Simulation summary

Ba2FeSnO6 (Fm-3m) by r2SCAN+U -> log moment slope with log volume 0.26, hydrostatic bulk modulus 147 GPa
Ba2AlF7 (C2/c) by DFT (r2SCAN) -> electron mass (at 10° from the normal to the ab plane) 0.50 m_e, electron mass (along b) 0.52 m_e, electron mass (at 10° from a) 0.61 m_e
BaZn2Sn2O7 (I4/mmm) by DFT (r2SCAN) -> distance to the next valence band 0.00 eV
ordered CdTe0.25Se0.5S0.25 (I-42m) by GW (G₀W₀@r2SCAN) -> computed band gap 1.77 eV
La3Pt2Ge4 (C2/m) by DFT (r2SCAN) -> interband ε2 (0.5 eV) 58, interband ε2 (0.75 eV) 43, interband ε2 (1 eV) 32, interband ε2 (1.25 eV) 25, interband ε2 (1.5 eV) 21, interband ε2 (2 eV) 17
ScZrCoZn (F-43m) by DFT (r2SCAN) -> plasma frequency 3.72 eV, rms Fermi velocity 3.96 ×10⁵ m/s, resistivity times mean free path 15.2 ×10⁻¹⁶ Ω m², spin polarisation of current 46 %
LaYFe2Si4 (Pm) by DFT (r2SCAN) -> volume 17.4 Å³/atom
ErAu4 (I4/m) by DFT (r2SCAN) -> elastic constant (C16) -6.2 GPa
Mg3Pd12Bi (P4/mmm) by DFT (r2SCAN) -> energy of formation -0.41 eV/atom
RbAgCoBr4 (P21/m) by r2SCAN+U+rVV10 -> mean Bader charge (Rb) 0.86 e, mean Bader charge (Ag) 0.52 e, mean Bader charge (Co) 1.06 e, mean Bader charge (Br) -0.61 e
Rh2FeGa (P4/mmm) by DFT (r2SCAN) -> mean interband ε2 from 800 to 2500 nm 29
Ti4NbRh3 (P4/mmm) by DFT (r2SCAN) -> mean interband ε2 from 800 to 2500 nm 48
Cs2Cu2HfSe4 (C222) by r2SCAN+rVV10 -> electron mass (along a) 0.41 m_e, electron mass (along c) 0.53 m_e, electron mass (along b) 0.84 m_e
ordered Mg0.8Zn0.2Ag (P4/mmm) by DFT (r2SCAN) -> absorption of a small sphere in water (400 to 700 nm) 14 μm²/μm³, absorption of a small sphere in water (700 to 1350 nm) 2.7 μm²/μm³
La4AsSeS2 (P2/m) by r2SCAN+rVV10 -> interband ε2 (3 eV) 4.2, interband ε2 (5 eV) 5.3
RbCaCl3 (I4/mcm) by r2SCAN+rVV10 -> distance to the next valence band 0.00 eV
CaErInCl6 (P-31c) by r2SCAN+rVV10 shifted to the HSE06 gap -> refractive index at 589 nm (across c) 1.84, refractive index at 589 nm (along c) 1.83
MgIn2F4 (I4/mmm) by DFT (r2SCAN) -> electrons per atom (filled shells, In 5s) 1.8, band centre from the valence band top (filled shells, In 5s) -1.63 eV, electrons per atom (filled shells, In 5p) 0.5, band centre from the valence band top (filled shells, In 5p) -3.58 eV, electrons per atom (filled shells, F 2p) 5.7, band centre from the valence band top (filled shells, F 2p) -3.86 eV
titanium monosilicide (Cmcm) by hybrid DFT (HSE06) -> computed band gap 0.00 eV; vs observed: TiSi (Pnma): band gap 0 eV (metallic, no gap)
ordered Rb0.4Li0.6I (C2/m) by hybrid DFT (HSE06) -> computed band gap 4.97 eV
Sc6RhIn5 (Cmmm) by DFT (r2SCAN) -> permittivity at 633 nm (ε1) 0.51, permittivity at 633 nm (ε2) 18
Li2UMo2O10 (P-1) by r2SCAN shifted to the HSE06 gap -> refractive index at long wavelengths 1.88, electronic permittivity 3.53, refractive index at 589 nm 1.92, birefringence at long wavelengths 0.063, birefringence at 589 nm 0.066, Abbe number 31
KLiSnSe2 (C2/m) by r2SCAN+rVV10 -> energy above hull 48 meV/atom, cohesive energy 3.31 eV/atom, density 3.79 g/cm³, formation energy with spin-orbit coupling -1.022 eV/atom
KBaHg6 (P-6m2) by DFT (r2SCAN) -> mean Bader charge (K) 0.77 e, mean Bader charge (Ba) 1.31 e, mean Bader charge (Hg) -0.35 e